{"formula": "Ga-doped monoclinic Hf0.75Zr0.25O2 (P21/c) with Ga on 12.5% of cation sites and charge-compensating vacancies on 3.12% of O sites", "case": "σ = 0, single SQS configuration, Hf21Zr7Ga4O62", "xc": "r²SCAN+rVV10", "mean static k value at fixed strain": 17.8, "minimum principal value of the static relative permittivity tensor at fixed strain": 14.9, "intermediate principal static dielectric constant (strain-clamped)": 18.3, "largest principal low-frequency dielectric constant, clamped (fixed strain)": 20.2}
{"formula": "polar orthorhombic (Pca21) Hf0.75Zr0.25O2 with Ge on 6.25% of the cation sites", "case": "stress-free, one quasi-random Hf23Zr7Ge2O64 cell", "xc": "DFT-PBEsol", "mean static k value at fixed strain": 24.6, "static dielectric constant along the long a axis at fixed strain": 20.2, "low-frequency dielectric constant along [010], clamped cell": 27.6, "static dielectric constant parallel to the polarization axis c at constant strain": 26.1}
{"formula": "rutile TiO2 with 2 In for Ti and 1 O vacancy in 24 formula units", "case": "lowest arrangement found, stress-free, space group P1, the ideal rutile cell's axes a ≤ b, single domain at 0 K and fixed strain", "xc": "r²SCAN+rVV10 with PBEsol's Born charges and ε∞", "remark": "this method missed its lab check; the rutile cell can't hold a distortion that may lower it; the cell is polar, so this may be a frozen ferroelectric's response; undoped rutile TiO2 comes out much too soft", "average static permittivity ⟨ε_s⟩": 200, "static dielectric constant along a": 176, "static permittivity ε_b": 170, "static dielectric constant along c": 253}
{"formula": "monoclinic (P21/c) Hf0.5Zr0.5O2 with La on 12.5% of the cation sites, Ti on 6.25% of the cation sites and compensating vacancies on 3.12% of the O sites", "case": "stress-free, one quasi-random Hf13Zr13La4Ti2O62 cell", "xc": "DFT (LDA)", "mean static k value at fixed strain": 21.9, "minimum principal value of the static relative permittivity tensor at fixed strain": 17.6, "intermediate principal static dielectric constant (strain-clamped)": 22.5, "largest principal low-frequency dielectric constant, clamped (fixed strain)": 25.8}